DFT results

With r2SCAN, we obtain for Cs₂BeO₂ (space group C2/m, #12) an average QTAIM charge of Cs of 0.81 e, an average QTAIM charge of Be of 1.72 e and an average QTAIM charge of O of -1.67 e.

Calculations on Ca₂ScWO₆ (space group C2/m, #12) with r²SCAN+U shifted to the HSE06 gap yield a refractive index in the long-wavelength limit of 2.18, an ion-clamped dielectric constant of 4.75, an index of refraction at 589 nm of 2.29, a long-wavelength Δn of 0.037, a birefringence (λ = 589 nm) of 0.086 and a threshold energy for direct absorption of 1 per micrometer of 2.43 eV.

Calculations on Zr₂RhPt₃Si₄ (space group P4̄m2, #115) with r2SCAN yield a number of 4d electrons per zirconium atom in filled states of 3.0, an EF-referenced center of mass of the occupied Zr 4d partial DOS of -2.68 eV, a number of 4d electrons per rhodium atom in filled states of 8.3, an EF-referenced center of mass of the occupied Rh 4d partial DOS of -3.72 eV, a number of 5d electrons per platinum atom in filled states of 8.9 and an EF-referenced center of mass of the occupied Pt 5d partial DOS of -5.03 eV.

Calculations on C5H7O2Tl (space group Iba2) with r²SCAN+rVV10 yield a single-crystal elastic constant C44 of 0.0 GPa, a single-crystal elastic constant C55 of 19.3 GPa and a single-crystal elastic constant C66 of 8.0 GPa.

Calculations on Ac3ScP2N6 (space group P-3m1) with r2SCAN yield a number of 3p electrons per phosphorus atom in filled states of 1.9, a mean energy of the filled phosphorus 3p states measured from the valence band edge of -4.55 eV, a number of 2p electrons per nitrogen atom in filled states of 4.1 and a mean energy of the filled nitrogen 2p states measured from the valence band edge of -3.27 eV.

With HSE06, we obtain for CrF₅ (space group C2/c, #15) a theoretical min. direct gap of 2.48 eV.

Calculations on LiTi₂N₃ (space group Immm, #71) with r2SCAN yield a nearest-neighbour bond length d(Ti–N) of 2.03 Å and a nearest-neighbour bond length d(Li–N) of 2.06 Å.

With r2SCAN, we obtain for Sc₂CuAl (space group Fm3̄m, #225) an ε″ (interband, 3 eV) of 11 and an ε″ (interband, 5 eV) of 8.9.